First-principles data

| compound | system | theory | remark | base-10 logarithm of the binding constant K at 25 °C |
|---|---|---|---|---|
| aqueous-phase ligand exchange [Mg(H2O)6]²⁺ + H3SiO4⁻ → [Mg(H3SiO4)(H2O)5]⁺ + H2O | ligand, in any protonation state: silicate | ωB97M-V/C-PCM//B3LYP-D4 with no outer waters | the same calculation in ωB97M-V/SMD missed its lab check | 13.8 |
| [In(H2O)6]^3+ + NH2OH <=> [In(NH2OH)(H2O)5]^3+ + H2O (aqueous) | ligand, in any protonation state: hydroxylamine | ωB97M-V/C-PCM//B3LYP-D4 with no outer waters | the same calculation in ωB97M-V/SMD missed its lab check | 5.9 |
| the aqueous equilibrium [Cu(H2O)4]⁺ + C2H7NO ⇌ [Cu(C2H7NO)(H2O)2]⁺ + 2 H2O | ligand, in any protonation state: ethanolamine | DLPNO-CCSD(T)/CBS//B3LYP-D4 plus ωB97M-V/SMD solvation with no outer waters | the same calculation in ωB97M-V/SMD missed its lab check; the method's mean absolute error on like measurements is 9.5 log units | 9.3 |
| the aqueous equilibrium [In(H2O)6]³⁺ + C3H3N2⁻ ⇌ [In(C3H4N2)(OH)(H2O)4]²⁺ + H2O | ligand, in any protonation state: imidazole | DLPNO-CCSD(T)/CBS//B3LYP-D4 plus ωB97M-V/SMD solvation with no outer waters | the same calculation in ωB97M-V/SMD missed its lab check; the method's mean absolute error on like measurements is 9.5 log units | 24.5 |